Simulation summary

Q: What does PBEsol ΔSCF on r2SCAN+rVV10 geometries give for a Xe atom (no bond to the surface) of reacted XeF2 (split into Xe (with no bond to the surface) and 2 × F (on Ti)) on hydroxylated anatase TiO$_{2}$(001) slab with 4.7 terminally bound OH per nm² of surface (at a coverage of 0.78/nm²) (remark: not checked against measurements; the real surface's full reconstruction is left out; other products may be lower)?
A: The E$_{B}$(Xe 3d5/2) − E$_{B}$(Xe 3d5/2 of Xe bonded to 2 F in gas-phase XeF$_{2}$) is -4.41 eV.